Q: What does r2SCAN give for orthorhombic ordered TiCl₁.₅I₁.₅ [Amm2] (remark: doubtful)?
A: The density of states N(E) averaged over approximately EF ± 0.2 eV is 0.295 states/eV per atom and the spin polarisation of the electronic states near the Fermi level is 10.52 %.

Q: What does PBEsol give for Hf2WMoN4 [C2/m] (+1.2% uniaxial strain along [010])?
A: The density of states N(E) averaged over approximately EF ± 0.2 eV is 0.249 states/eV per atom, the E_strain is 1.938 meV atom⁻¹ and the uniaxial stress (tension positive) is 4.910 GPa.

Task: estimate the PBE result for MnAg [R-3m] (remark: not the ground state).
Answer: density of states N(E) averaged over approximately EF ± 0.2 eV 0.639 states/eV per atom, avg. Fermi velocity vF 4.656 10⁵ m/s, spin polarisation of the electronic states near the Fermi level -50.74 % and largest local magnetic moment (spin contribution) 3.974 μ_B

Q: What does PBE give for an ultrathin sheet of TiSnSe₄ (in-plane εxx = εyy = +1.6%) (remark: doubtful)?
A: The density of states N(E) averaged over approximately EF ± 0.2 eV is 0.210 states/eV per atom.

Q: What does PBEsol give for LuPdGe [P63mc]?
A: The density of states N(E) averaged over approximately EF ± 0.2 eV is 0.688 states/eV per atom.

Task: estimate the PBE+rVV10L result for orthorhombic VNbO₄ [Cmmm] (+1% biaxial strain parallel to (010)).
Answer: density of states N(E) averaged over approximately EF ± 0.2 eV 0.557 states/eV per atom, spin polarisation of the electronic states near the Fermi level 83.52 % and largest local magnetic moment (spin contribution) 1.513 μ_B

Task: estimate the LDA (VWN) result for WP [P-6m2] (at 2.5 GPa).
Answer: density of states N(E) averaged over approximately EF ± 0.2 eV 0.372 states/eV per atom and avg. Fermi velocity vF 6.945 10⁵ m/s

Task: estimate the LDA result for cubic dipalladium silicide [Fm-3m] (+1.5% biaxial strain in (001), no Poisson relaxation).
Answer: density of states N(E) averaged over approximately EF ± 0.2 eV 0.564 states/eV per atom and avg. Fermi velocity vF 5.723 10⁵ m/s

Q: What does LAK give for LiNiO2 [P4/mmm] (on the lattice of LiTiO2)?
A: The density of states N(E) averaged over approximately EF ± 0.2 eV is 0.414 states/eV per atom, the avg. Fermi velocity vF is 3.538 10⁵ m/s and the spin polarisation of the electronic states near the Fermi level is -16.63 %.

Task: estimate the PBE result for rhombohedral CrAlC [R-3m].
Answer: density of states N(E) averaged over approximately EF ± 0.2 eV 0.796 states/eV per atom

Task: estimate the PBE result for trigonal GaB₂N₂As [P3m1].
Answer: density of states N(E) averaged over approximately EF ± 0.2 eV 0.040 states/eV per atom

Task: estimate the LDA result for orthorhombic ScB₃N₄ [Imm2] (in the AlB₃N₄ lattice).
Answer: density of states N(E) averaged over approximately EF ± 0.2 eV 0.130 states/eV per atom

Experimentally, Zn (P63/mmc) has a melting point of 419 °C (approximate).
Q: What does PBEsol give for hexagonal close-packed zinc metal?
A: The density of states N(E) averaged over approximately EF ± 0.2 eV is 0.205 states/eV per atom, the avg. Fermi velocity vF is 13.54 10⁵ m/s and the melting temperature is 669.2 K.

Q: What does PW91 give for an ultrathin sheet of MoZrTiS₆?
A: The density of states N(E) averaged over approximately EF ± 0.2 eV is 0.463 states/eV per atom, the spin polarisation of the electronic states near the Fermi level is 44.41 % and the largest local magnetic moment (spin contribution) is 1.167 μ_B.

Q: What does LDA give for trigonal BiTaS₂Se₂ [P3m1] (under 4.5 GPa)?
A: The density of states N(E) averaged over approximately EF ± 0.2 eV is 0.643 states/eV per atom.

Q: What does r2SCAN give for monoclinic OsIrS₄ [P2/m] (in the OsIrSe₄ lattice)?
A: The density of states N(E) averaged over approximately EF ± 0.2 eV is 0.923 states/eV per atom.

Q: What does r2SCAN+rVV10 give for orthorhombic SbBN₂ [Pmma]?
A: The density of states N(E) averaged over approximately EF ± 0.2 eV is 0.415 states/eV per atom.

Q: What does RPBE give for monoclinic ordered Sn₀.₅Si₂.₅C [Cm]?
A: The density of states N(E) averaged over approximately EF ± 0.2 eV is 0.074 states/eV per atom.

Task: estimate the PBE result for orthorhombic NiAuSn₈ [C222] (+1.5% uniaxial strain parallel to [001]).
Answer: density of states N(E) averaged over approximately EF ± 0.2 eV 0.424 states/eV per atom and uniaxial stress (tension positive) 1.280 GPa

When unstrained MnS (α, Fm-3m) is measured, the ordered moment is 5 μB (for Mn, low temperature, neutron diffraction).
Q: What does PBEsol give for α-MnS [Fm-3m] (on the lattice of MnSe)?
A: The density of states N(E) averaged over approximately EF ± 0.2 eV is 0.525 states/eV per atom, the avg. Fermi velocity vF is 5.455 10⁵ m/s, the spin polarisation of the electronic states near the Fermi level is -4.69 % and the largest local magnetic moment (spin contribution) is 4.098 μ_B.

In the lab, FePd (CuAuI type, P4/mmm) shows an ordered moment of 2.85 μB (for Fe).
Q: What does PBE give for rhombohedral iron palladium [R-3m]?
A: The density of states N(E) averaged over approximately EF ± 0.2 eV is 0.921 states/eV per atom, the avg. Fermi velocity vF is 3.673 10⁵ m/s, the spin polarisation of the electronic states near the Fermi level is -69.22 % and the largest local magnetic moment (spin contribution) is 2.913 μ_B.

Q: What does PBEsol give for tetragonal YNi₂Ga₂C [I4/mmm]?
A: The density of states N(E) averaged over approximately EF ± 0.2 eV is 0.465 states/eV per atom.

Q: What does PBE give for simple cubic elemental antimony (remark: doubtful)?
A: The density of states N(E) averaged over approximately EF ± 0.2 eV is 0.489 states/eV per atom.

Q: What does LDA give for tetragonal TaIrCo₂ [P4/mmm]?
A: The density of states N(E) averaged over approximately EF ± 0.2 eV is 0.812 states/eV per atom and the avg. Fermi velocity vF is 3.222 10⁵ m/s.

Task: estimate the r2SCAN result for B2 PtAl [Pm-3m].
Answer: density of states N(E) averaged over approximately EF ± 0.2 eV 0.314 states/eV per atom, avg. Fermi velocity vF 9.945 10⁵ m/s and energy relative to the P213 phase 123.3 meV atom⁻¹

Q: What does PBEsol give for an ultrathin sheet of WMo₂ReSe₈?
A: The density of states N(E) averaged over approximately EF ± 0.2 eV is 0.409 states/eV per atom.

Task: estimate the LAK result for TaNb2N3 [P-6m2] (+0.75% biaxial strain in the (0001) plane).
Answer: density of states N(E) averaged over approximately EF ± 0.2 eV 0.044 states/eV per atom

Task: estimate the r2SCAN result for tetragonal CdGeSe₂ [P4mm].
Answer: density of states N(E) averaged over approximately EF ± 0.2 eV 0.197 states/eV per atom and avg. Fermi velocity vF 4.062 10⁵ m/s

Q: What does PBE give for BaZrPI [R3m] (remark: doubtful)?
A: The density of states N(E) averaged over approximately EF ± 0.2 eV is 0.364 states/eV per atom.

Q: What does PBE give for monoclinic AuCu₃Sn₄ [C2/m] (-2.25% biaxial strain in (001), no Poisson relaxation)?
A: The density of states N(E) averaged over approximately EF ± 0.2 eV is 0.298 states/eV per atom, the E_strain is 12.07 meV atom⁻¹ and the ⟨σ∥⟩ (tension positive) is -4.391 GPa.

Q: What does PBEsol give for tetragonal BaZn₄Si₃ [P4/mmm]?
A: The density of states N(E) averaged over approximately EF ± 0.2 eV is 0.229 states/eV per atom.

Task: estimate the vdW-DF result for RuIr [R-3m] (+2.4% shear strain between [0001] and [1-100]).
Answer: density of states N(E) averaged over approximately EF ± 0.2 eV 1.022 states/eV per atom, avg. Fermi velocity vF 6.469 10⁵ m/s, E_strain 4.616 meV atom⁻¹ and τ 4.136 GPa